First-principles data

HSE06 with spin–orbit coupling gives electrons in the conduction band of antifluorite K2S a 300 K Seebeck coefficient when doped to 1e+18 carriers per cubic centimeter of -366 uV/K, a 300 K Seebeck coefficient when doped to 1e+19 carriers per cubic centimeter of -180 uV/K and a 300 K Seebeck coefficient when doped to 1e+20 carriers per cubic centimeter of -52 uV/K.

HSE06 with spin–orbit coupling gives electrons in tetragonal TlS (I4/mcm) a 300 K Seebeck coefficient when doped to 1e+18 carriers per cubic centimeter of -466 uV/K, a 300 K Seebeck coefficient when doped to 1e+19 carriers per cubic centimeter of -272 uV/K, a 300 K Seebeck coefficient when doped to 1e+20 carriers per cubic centimeter of -107 uV/K and a 300 K Seebeck coefficient when doped to 1e+21 carriers per cubic centimeter of -47 uV/K.

r²SCAN with spin–orbit coupling predicts that electrons in the conduction band of triclinic Cs2Al2O(AsO4)2 (P-1) has a 300 K Seebeck coefficient when doped to 1e+18 carriers per cubic centimeter of -400 uV/K, a 300 K Seebeck coefficient when doped to 1e+19 carriers per cubic centimeter of -210 uV/K and a 300 K Seebeck coefficient when doped to 1e+20 carriers per cubic centimeter of -67 uV/K.

r²SCAN with spin–orbit coupling predicts that positive charge carriers (holes) in hexagonal SrCuBi (P6_3/mmc) (remark: The undoped crystal's own electrons and holes change the coefficient by 10 μV/K or more up to 10¹⁹ per cm³ at 300 K, up to 10²⁰ at 600 K and up to 10²⁰ at 900 K, and the second set's often at heavier doping and lower temperature too. Those values, of which some even have their sign reversed, hang on the overlap, and on giving electrons and holes the same relaxation time. r2SCAN can close a real gap) has a 300 K Seebeck coefficient when doped to 1e+18 carriers per cubic centimeter of -27 uV/K, a 300 K Seebeck coefficient when doped to 1e+19 carriers per cubic centimeter of -15 uV/K and a 300 K Seebeck coefficient when doped to 1e+20 carriers per cubic centimeter of 30 uV/K.